Simulation summary

a perovskite cell of 8 BaTiO3 units with 6 of its barium atoms replaced by lead (single SQS, relaxed to zero stress) was studied in r2SCAN+rVV10 (remark: not checked against measurements), where its E − 0.25 E(perovskite BaTiO3) − 0.75 E(perovskite PbTiO3) equals 14.1 meV per formula unit.